Calculated properties

We ran HSE on a C dopant on a Si site in SiN₁.₃₃₃ glass (remark: this method missed its lab check in oxides; a learned potential made the glass; only 2 of 6 sites gave a value) and found that its standard deviation over sites of the vertical level above valence band (charge 0 to -1) is 0.66 eV and its standard deviation over sites of the vertical level above valence band (charge -1 to -2) is 0.01 eV.